monoclinic Cu$_2$AgGe in Pm, monoclinic, -4.5% strain along [010], no Poisson relaxation
functional: PET-OMAD-S (machine-learned potential)
energy relative to the unstrained cell: 17.16 meV/atom
uniaxial stress, positive in tension: -9.505 GPa

orthorhombic MoWO$_6$ in Imma, orthorhombic, uniaxial [001] strain of +3.6%
functional: DFT (LDA)
energy relative to the unstrained cell: 7.522 meV/atom
uniaxial stress, positive in tension: 4.743 GPa

orthorhombic Sn$_2$Ag$_2$Li$_2$Sb$_3$As in Fmm2, orthorhombic, -2.4% biaxial strain parallel to (100), zero out-of-plane strain
functional: PET-OMat-S (machine-learned potential)
energy relative to the unstrained cell: 9.520 meV/atom
mean in-plane stress, positive in tension: -2.457 GPa

monoclinic AlGaSc$_2$N$_4$ in Cm, monoclinic, -4.5% equibiaxial strain in (001)
functional: DFT-PBE
energy relative to the unstrained cell: 54.91 meV/atom
mean in-plane stress, positive in tension: -17.10 GPa